According to r2SCAN+rVV10, orthorhombic Ba2ScAlS5 in Cmc2_1 (at 600 K) has a median mean free path Λ of thermal energy carriers of 13 nm, a median speed of heat-carrying phonons of 2.1 km s⁻¹ and a median τ of heat-carrying phonons of 6.0 ps.
At the r2SCAN+SOC level, holes in tetragonal BaMgGe in P4/nmm (remark: The undoped crystal's own electrons and holes change the coefficient by 10 μV/K or more up to 10²⁰ per cm³ at 300 K, up to 10²⁰ at 600 K and up to 10²¹ at 900 K, and the second set's often at heavier doping and lower temperature too. Those values hang on the overlap, and on giving electrons and holes the same relaxation time. r2SCAN can close a real gap. HSE06 gives these bands no gap) shows a thermoelectric power at 900 K and a carrier density of 1e+18 cm⁻³ of 29 μV K⁻¹, a thermoelectric power at 900 K and a carrier density of 1e+19 cm⁻³ of 29 μV K⁻¹, a thermoelectric power at 900 K and a carrier density of 1e+20 cm⁻³ of 37 μV K⁻¹ and a thermoelectric power at 900 K and a carrier density of 1e+21 cm⁻³ of 47 μV K⁻¹.